crystal	symmetry	case	theory	remark	result
thermal ALD of Ir on Ir(111) from Ir(acac)3, then HCOOH	-	doses: 10 Pa for 2 s then 100 Pa for 10 s, with 5 s purges, acac: acetylacetonate	a mean-field microkinetic model on optB88-vdW//rev-vdW-DF2 (worse than guessing on published processes)	this model missed its lab check; the model has no sink for the precursor's carbon, so any that stays limits growth; no sign that the precursor is stable	highest temperature of the ALD window, scanned from 50 to 400 °C 400 °C
zinc-blende Si0.5Ge0.5	-	Sn in an interstitial position, ordered phase of the alloy, lowest-energy point on the hopping path	PBEsol	a rival form or path lies close; not checked against measurements	lowest principal elastic dipole moment at charge 0 (positive sign: defect expands the lattice) 9.9 eV; second-largest principal component of the elastic dipole tensor for charge state 0 (positive if the defect expands the lattice) 11.7 eV; elastic dipole tensor, max. principal value (q = 0, > 0 for expansion) 17.8 eV
2H-WSe2	P63/mmc	Ge on Se's site	HSE06	-	acceptor level (1−/0) above Ev 0.48 eV; acceptor level (1−/0) below Ec 1.03 eV; double acceptor level (2−/1−) above Ev 1.15 eV; double acceptor level (2−/1−) below Ec 0.36 eV
rutile TiO2 with 1 Al for Ti and 1 interstitial H in 8 formula units	-	lowest arrangement found, (110) film at +2% biaxial strain, space group P1, the ideal rutile cell's axes a ≤ b, single domain at 0 K and fixed strain	LDA	the same calculation in r2SCAN+rVV10 missed its lab check; the cell is polar, so this may be a frozen ferroelectric's response; r2SCAN+rVV10 missed a lab check of how strain shifts anatase's soft mode; undoped rutile TiO2 comes out much too soft	field-induced polarization perpendicular to the film at 1 MV/cm, for the softer field polarity 7.35 μC cm⁻²; energy stored per unit volume at a through-thickness field of 1 MV/cm of the softer polarity 3.66 J/cm³
amorphous Ga-Zn oxide (Ga:Zn = 1:2)	-	Ga atom (bonded to 4 O; 2.46 Å from the defect) at interstitial H (charge +1; as a hydroxyl; nearest metals Zn at 2.3 Å, Zn at 2.4 Å, Ga at 2.5 Å, Zn at 2.5 Å and Zn at 2.6 Å)	HSE06 on r2SCAN geometries	such values missed their lab check; a learned potential made the glass	nuclear quadrupole coupling constant C_Q of ⁷¹Ga -11.6 MHz
a 4-atom Ta cluster on bare TaC(100)	-	unreacted with the surface	PBEsol	the same calculation in r2SCAN+rVV10 missed its lab check	energy of the heaped or upright form less the flat-lying form 3.38 eV
orthorhombic Ca3Au	Pnma, no. 62	DFT-r2SCAN optimised structure, c0 < a0 < b0	r2SCAN + Boltzmann transport with a constant mean free path	this method missed its lab check; a component's sign depends on the scattering that is assumed; the bands' parts of the mean Hall coefficient nearly cancel, so unequal scattering could change even its sign	low-field Hall coefficient R0 for H ∥ a at T = 295 K 2.22 ×10⁻¹⁰ m³/C; ordinary low-field Hall coefficient RH for B ∥ b at 295 K (negative for electrons) 2.67 ×10⁻¹⁰ m³/C; ordinary Hall coefficient R0 in the low-field limit (T = 295 K, H ∥ c, negative for electrons) -0.327 ×10⁻¹⁰ m³/C; ordinary ⟨RH⟩ (295 K, B → 0, orientation average) 1.52 ×10⁻¹⁰ m³/C
the gas-phase dissociation BFCl2 → BFCl + Cl	-	-	PBE0-D3(BJ)//ωB97X-D3(BJ)	not checked against measurements	D_0 5.10 eV